First-principles data

Ca3AsBrCl2 (P4/mmm) | DFT-r2SCAN | calculated min. direct gap 2.060 eV
Ga3VO7 (R3m), +1% biaxial strain in the (11-20) plane | DFT-PBEsol | ΔE vs. the undeformed cell 1.605 meV per atom | average of the two in-plane principal stresses (tension taken as positive) 2.163 GPa
K₂Na₂SiO₄ (C2/m, #12) | r2SCAN+D3(BJ) (remark: doubtful) | mean high-frequency relative permittivity 3.485 | direction-averaged n(0) 1.867
Cu₂ZnPbS₄ (I-42m, #121) | DFT-HSE06 (remark: without LO-TO splitting) | top zone-centre optical mode 326 1/cm
LaCdAsO (P4/nmm, #129) | SevenNet-0 (machine-learned potential) | elastic tensor component C44 14.63 GPa | Poisson's ratio (Voigt–Reuss–Hill average) 0.344 | isotropic aggregate VP 3.666 km/s | polycrystalline shear wave velocity 1.789 km/s | Debye temperature from elastic constants 215.9 K
YZr₃Al₈ (P3m1, #156) | DFT-r2SCAN | volume 18 Å3/atom
Sc₂ZrIn (P4/mmm, #123) | DFT (LDA) | Debye temperature from elastic constants 332.6 K
CoFe₈ (I4/mmm, #139) | PET-OMat-S (machine-learned potential) | formation enthalpy 0.1 eV per atom
alpha-rhombohedral boron, at p = 7.5 GPa | DFT-PBEsol | G_VRH 216.9 GPa | Young's modulus (Voigt–Reuss–Hill average) 503.1 GPa | elastic tensor component C11 526.3 GPa | elastic tensor component C12 131.1 GPa | elastic tensor component C13 62.27 GPa [observed: B (phase not stated) at ambient pressure: shear modulus = 203 GPa, Young's modulus = 400 GPa (fiber, tensile)]
KGaO2 (P63/mmc) | DFT-r2SCAN (remark: without LO-TO splitting) | top zone-centre optical mode 604 1/cm
Ru₂CuAl (Fm-3m, #225) | DFT-PBEsol | Poisson's ratio (Voigt–Reuss–Hill average) 0.307 | isotropic aggregate VP 6.218 km/s | polycrystalline shear wave velocity 3.283 km/s | Debye temperature from elastic constants 466.6 K
NiCuIn (Imma, #74) | r2SCAN+rVV10 | volume 16 Å3/atom
Be2PN3 (Cmc21), +1.5% uniaxial strain along [001] | DFT-PBEsol | static dielectric constant ε0 9
H₄SnNI₃ (R3, #146) | DFT-PBEsol | elastic tensor component C13 9.68 GPa | elastic tensor component C33 15.69 GPa | elastic tensor component C44 6.13 GPa | Poisson's ratio (Voigt–Reuss–Hill average) 0.345 | isotropic aggregate VP 2.348 km/s | polycrystalline shear wave velocity 1.143 km/s
BeZnS2 (Pmn21) | PET-MAD-S 1.6 (machine-learned potential) | volume 17 Å3/atom
MgAgSe₂O₆ (C2/m, #12), +1.2% [100] uniaxial strain | r2SCAN-L | D(E) averaged from about 0.2 eV below to about 0.2 eV above EF 0.259 states/eV per atom | ΔE vs. the undeformed cell -0.003 meV per atom | stress along the uniaxial loading direction (positive for tension) 0.360 GPa
In₂AsBi (I-42d, #122) | DFT-HSE06 | volume 33 Å3/atom
PdAl₆Ge₂ (P-62m, #189) | PET-OMAD-S (machine-learned potential) (remark: without LO-TO splitting) | top zone-centre optical mode 334 1/cm
MnAl₂ (P4/mmm, #123) | DFT-PBEsol | D(E) averaged from about 0.4 eV below to about 0.4 eV above EF 0.644 states/eV per atom | spin polarization near the Fermi level 1.69 % | largest atomic spin magnetic moment 1.347 μB
SnGe₃S₂Se₆ (Pm, #6) | r2SCAN+D3(BJ) | volume 23 Å3/atom
Ba₃In₂As₃P (C2, #5) | GLLB-SC | calculated band-gap energy 1.9 eV
Sn₂HfSiO₈ (Cmmm, #65) | PET-OMAD-S (machine-learned potential) | bulk modulus B 214 GPa
CuSi (Immm, #71), at p = 2.5 GPa | DFT-HSE06 | lowest zone-centre optic mode frequency (negative when imaginary) 74.48 1/cm
Ca₄Mg₂Sb₃As (Cm, #8) | PET-MAD-S 1.6 (machine-learned potential) | bulk modulus B 38 GPa
Ta₂Ti₂CN₃ (Pm, #6) | DFT-r2SCAN | formation enthalpy -1.2 eV per atom
VPd (Pmma, #51), -0.75% [100] uniaxial strain | DFT-PBEsol | volume 14 Å3/atom
Sc2PSe (P4/mmm) | mBEEF | D(E) averaged from about 0.2 eV below to about 0.2 eV above EF 0.379 states/eV per atom | mean Fermi speed 6.493 10⁵ m/s
Y3PtNi2 (P4/mmm) | MACE-MPA-0 (machine-learned potential) | lowest zone-centre optic mode frequency (negative when imaginary) 47.71 1/cm
Na3La2AcTe6 (C2/m) | PET-OMat-S (machine-learned potential) | bulk modulus B 25 GPa
CaZn4O5 (I4/mmm) | DFT-PBEsol | volume 11 Å3/atom
K₂ScSbTe₃S (Pm, #6) | DFT-r2SCAN | theoretical density 4.271 g/cm3 | ⟨dNN⟩ 2.951 angstrom | cell length a 7.590 angstrom | b-axis lattice constant 4.234 angstrom | unit cell dimension c 8.325 angstrom | lattice parameter β (conventional cell) 106.5 degrees
NiAlGe (F-43m), +2.4% uniaxial strain along [110] | HSEsol (remark: without LO-TO splitting) | top zone-centre optical mode 304 1/cm